Computed values

With r2SCAN, we obtain for wurtzite MnSe a nearest-neighbour Mn–Se distance of 2.53 angstrom. Calculations on La<sub>2</sub>SnAs<sub>4</sub> (P-4m2, tetragonal) with r2SCAN+rVV10 yield a wavelength at the reflectance minimum of 600 nm and a reflectivity at the bottom of the spectral dip of 35 %. Calculations on Ni<sub>7</sub>Pt (Fm-3m, cubic) with r2SCAN yield an electron occupation of the 3d subshell per nickel atom of 8.8, an occupied Ni 3d band center relative to the Fermi level of -2.24 eV, an electron occupation of the 5d subshell per platinum atom of 9.0 and an occupied Pt 5d band center relative to the Fermi level of -4.37 eV. Calculations on Li<sub>4</sub>Sn<sub>3</sub>O<sub>8</sub> (R-3m, rhombohedral) with r2SCAN yield a formation enthalpy of -1.97 eV/atom.